Within SevenNet-l3i5 (machine-learned potential), Be2C (beryllium carbide) (Fm-3m) (+2.4% biaxial strain in the (110) plane) is found to have a total energy per atom referenced to zero strain of 12.49 meV per atom and an average in-plane normal stress (+ tensile, − compressive) of 12.00 GPa.

D022 NbPd3 (I4/mmm) (+1.2% biaxial strain in the (100) plane) was studied in PET-OMat-S (machine-learned potential), where its total energy per atom referenced to zero strain equals 2.972 meV per atom and its average in-plane normal stress (+ tensile, − compressive) equals 2.533 GPa.

Within DFT-PBE, ZrO2 (P42/nmc) (+1.5% biaxial strain in the (110) plane, other dimensions held) is found to have a total energy per atom referenced to zero strain of 5.447 meV per atom and an average in-plane normal stress (+ tensile, − compressive) of 5.325 GPa.

Within PET-OMAD-S (machine-learned potential), NbZr3O8 (niobium zirconium oxide) (P-4m2) (-3% biaxial strain in the (001) plane) is found to have a total energy per atom referenced to zero strain of 35.92 meV per atom and an average in-plane normal stress (+ tensile, − compressive) of -17.79 GPa.

CdZnSeTe (R3m) (+2.4% biaxial strain in the (10-10) plane) was studied in Stillinger-Weber (force field), where its total energy per atom referenced to zero strain equals 9.080 meV per atom and its average in-plane normal stress (+ tensile, − compressive) equals 2.135 GPa.

HfTaV4N6 (P3m1) (-2.4% biaxial strain in the (10-10) plane, other dimensions held) was studied in SevenNet-0 (machine-learned potential), where its total energy per atom referenced to zero strain equals 20.87 meV per atom and its average in-plane normal stress (+ tensile, − compressive) equals -16.82 GPa.

Within DFT-PBE, HfTiSi2O8 (I-4m2) (+1.2% biaxial strain in the (001) plane) (remark: doubtful) is found to have a total energy per atom referenced to zero strain of 2.806 meV per atom.

Within PBE+D3(BJ)+SOC, InAs (indium arsenide) (+2% uniaxial strain along [001]) is found to have a total energy per atom referenced to zero strain of 1.615 meV per atom and a longitudinal stress in uniaxial tension (+) or compression (−) of 0.924 GPa.

Hf3S4Se2 (P-3m1) (+1.5% biaxial strain in the (0001) plane) was studied in PBE+D3(BJ), where its total energy per atom referenced to zero strain equals 4.647 meV per atom and its average in-plane normal stress (+ tensile, − compressive) equals 2.263 GPa.

ordered Si0.5Ge0.5 (Pm) (+1.6% uniaxial strain along [010]) was studied in DFT-PBE, where its total energy per atom referenced to zero strain equals 2.342 meV per atom and its longitudinal stress in uniaxial tension (+) or compression (−) equals 2.180 GPa.

Within DFT-PBEsol, monoclinic Ag2CO3 (-2.4% uniaxial strain along [010], other dimensions held) is found to have a total energy per atom referenced to zero strain of 4.183 meV per atom and a longitudinal stress in uniaxial tension (+) or compression (−) of -4.211 GPa.

BiS2 (bismuth sulfide) (C2/m) (+1.6% uniaxial strain along [100]) was studied in MACE-MPA-0+D3(BJ) (machine-learned potential), where its total energy per atom referenced to zero strain equals 1.185 meV per atom and its longitudinal stress in uniaxial tension (+) or compression (−) equals 1.037 GPa.

InGaAlP3 (indium gallium aluminum phosphide) (P3m1) (+3% biaxial strain in the (0001) plane) was studied in DFT-PBEsol, where its total energy per atom referenced to zero strain equals 19.20 meV per atom and its average in-plane normal stress (+ tensile, − compressive) equals 4.532 GPa.

Within Stillinger-Weber (force field), Hg2SSe (P-4m2) (+0.5% biaxial strain in the (001) plane) is found to have a total energy per atom referenced to zero strain of 0.298 meV per atom and an average in-plane normal stress (+ tensile, − compressive) of 0.353 GPa.

Within DFT-PBE, rock-salt ScN (Fm-3m) (+1% biaxial strain in the (001) plane) is found to have a total energy per atom referenced to zero strain of 2.817 meV per atom and an average in-plane normal stress (+ tensile, − compressive) of 4.045 GPa.

tetragonal perovskite BaTiO3 (+0.8% biaxial strain in the (100) plane) was studied in rigid-ion Morse (force field) (remark: doubtful), where its total energy per atom referenced to zero strain equals 1.037 meV per atom and its average in-plane normal stress (+ tensile, − compressive) equals 1.606 GPa.

Cd2TiSnO6 (cadmium titanium tin oxide) (R3) (+1.6% biaxial strain in the (0001) plane, other dimensions held) was studied in DFT-PBEsol, where its total energy per atom referenced to zero strain equals 6.291 meV per atom and its average in-plane normal stress (+ tensile, − compressive) equals 6.183 GPa.

Within SevenNet-l3i5 (machine-learned potential), ordered Hf0.2Ti0.8N (R-3m) (+0.75% uniaxial strain along [11-20]) is found to have a total energy per atom referenced to zero strain of 0.558 meV per atom and a longitudinal stress in uniaxial tension (+) or compression (−) of 2.369 GPa.

In3GaSe3S (P3m1) (-4.5% biaxial strain in the (0001) plane, other dimensions held) was studied in PBE+D3(BJ), where its total energy per atom referenced to zero strain equals 38.27 meV per atom and its average in-plane normal stress (+ tensile, − compressive) equals -5.244 GPa.

Within PBEsol+D3(BJ)-ATM, ZrGeO4 (I-4m2) (+4.5% biaxial strain in the (110) plane, other dimensions held) is found to have a total energy per atom referenced to zero strain of 56.80 meV per atom and an average in-plane normal stress (+ tensile, − compressive) of 15.01 GPa.

WMoS2Se2 (P-6m2) (+0.5% uniaxial strain along [1-100]) was studied in rev-vdW-DF2, where its total energy per atom referenced to zero strain equals 0.254 meV per atom and its longitudinal stress in uniaxial tension (+) or compression (−) equals 0.967 GPa.

ordered HgSe0.25Te0.75 (R3m) (-0.5% uniaxial strain along [0001]) was studied in MACE-MPA-0+D3(BJ) (machine-learned potential), where its total energy per atom referenced to zero strain equals 0.123 meV per atom and its longitudinal stress in uniaxial tension (+) or compression (−) equals -0.232 GPa.

cassiterite (SnO2) (+1.5% uniaxial strain along [001]) was studied in DFT-PBEsol, where its total energy per atom referenced to zero strain equals 2.410 meV per atom and its longitudinal stress in uniaxial tension (+) or compression (−) equals 4.275 GPa.

Ba6SiGeO10 (I-42m) (-1% biaxial strain in the (110) plane) was studied in DFT-PBEsol, where its total energy per atom referenced to zero strain equals 1.656 meV per atom and its average in-plane normal stress (+ tensile, − compressive) equals -1.524 GPa.